Computed values

ωB97X-D3(BJ) run on gaseous SH(OEt), name: ethoxohydridosulfur finished: ZPE correction = 2.178 eV
DD-r2SCAN run on α-quartz silica in P3₂21, Hg-on-Si substitution (Hg_Si), net spin 0 μB at charge 0 and 1 μB at charge -1, in a metastable form at charge -1 (remark: a lower electronic state was found; the carrier changes its orbital on the way; one vibration describes it poorly; such barriers missed their lab check, and real ones can be far lower) finished: activation barrier for capture of an electron at charge 0, Marcus model = 0.08 eV
r2SCAN-D4//ωB97X-D3(BJ) run on dissociative attachment (e + OsCl → Os⁻ + Cl, gas phase) (remark: not checked against measurements; includes a large, rough spin-orbit shift) finished: thermochemical threshold at 0 K = 2.79 eV
r2SCAN+rVV10 run on bis(N,N'-diisopropylacetamidinato)iron adsorbed on hydroxylated α-Al2O3(0001), with 15.3 bridging OH per nm², coverage 0.73 per nm², intact (remark: not checked against measurements) finished: adsorption energy E_ads (negative = exothermic) = -1.25 eV